HSE06 on r²SCAN geometries run on amorphous InGaZnO4 of low density (5.53 g/cm³), In atom (bonded to 6 O at 2.05 to 2.46 Å), defect-free, quenched sample 6 (remark: such values missed their lab check, which had only other elements; a learned potential made the glass) finished: ¹¹⁵In C_Q = 180 MHz